First-principles data

## Ta5Zr (Cmmm, no. 65)
r2SCAN results
width of hyperbolic range: 0.00 eV
mean interband ε2 from 800 to 2500 nm: 34

## Rb3Mg2US6 (C2/m)
r2SCAN+rVV10 results
energy above hull: 7 meV/atom
cohesive energy: 4.18 eV/atom
density: 4.09 g/cm³
formation energy with spin-orbit coupling: -1.637 eV/atom

## Pu3NiTl2O12 (P-1, no. 2)
r2SCAN+U results
sizes of spin moments (with spin-orbit coupling, Ni): 1.63 μB
net spin moment (with spin-orbit coupling): 5.82 μB per formula unit

## UFeCsN3 (P2_1/m, no. 11)
r2SCAN results
volume: 19.4 Å³/atom

## Pu2SmO6 (P-3m1, no. 164)
r2SCAN results
sizes of spin moments without 4f moments (with spin-orbit coupling, Pu): 3.06 μB
net spin moment without 4f moments (with spin-orbit coupling): 6.72 μB per formula unit

## Os3MgB4 (Cmcm, no. 63)
r2SCAN results
electrons per atom (filled shells, Os 5d): 6.9
band centre from the Fermi level (filled shells, Os 5d): -3.77 eV
electrons per atom (filled shells, B 2p): 2.5
band centre from the Fermi level (filled shells, B 2p): -5.02 eV

## Na4O4C (P1, no. 1)
r2SCAN shifted to the HSE06 gap results
refractive index at 589 nm (at 28° from a): 1.47
refractive index at 589 nm (at 19° from c): 1.59
refractive index at 589 nm (at 5° from b): 1.62

## Mg10TiSnO20B4 (C2/m, no. 12)
r2SCAN shifted to the HSE06 gap results
onset of direct absorption at 1 per μm: 5.27 eV
calculated onset above band gap: 0.05 eV
onset of direct absorption at 10 per μm: 5.63 eV
direct absorption at 589 nm: 0.00 per μm
efficiency of an ideal solar cell 0.5 μm thick by direct absorption: 0.0 %

## PdRhV (I4mm, no. 107)
r2SCAN results
volume: 14.0 Å³/atom

## Tl3Bi3VS8 (R-3m)
r2SCAN+rVV10 results
net magnetic moment: 0.07 μB/atom

## In3V4Ta2C3 (C2/c, no. 15)
r2SCAN results
mean Bader basin volume (Ta): 14.2 Å³
mean Bader basin volume (V): 10.2 Å³
mean Bader basin volume (In): 22.0 Å³
mean Bader basin volume (C): 11.3 Å³

## PaPtRbS3 (Cmcm, no. 63)
r2SCAN+rVV10 results
density: 6.97 g/cm³